Q: What does BLYP give for O$_6$Pb$_2$SnTi (#123) (remark: doubtful: it includes the strain energy of another functional's geometry)?
A: The formation energy per atom is -1.77 eV per atom.